Computed values

low-density amorphous structure of InGaZnO4 at 5.24 grams per cubic centimetre, Ga atom (neighbours O at 1.80, 1.84, 1.85 and 1.86 Å; nearest metal In at 2.97 Å; 4.5 Å from the defect) at an O vacancy holding one H (charge 0; as H on metal; the missing O was bonded to 2 Ga and 1 Zn; nearest metals Zn at 1.6 Å, Ga at 1.9 Å, Ga at 2.7 Å, Zn at 2.8 Å and Zn at 3.6 Å)
functional: LAK on r2SCAN geometries
remark: a learned potential made the glass; this form is never the stable one in HSE06
local s spin magnetization inside the PAW sphere: 0.003 electrons
atomic p spin population (PAW sphere): 0.003 electrons
d-projected spin population within the atomic PAW sphere: 0.001 electrons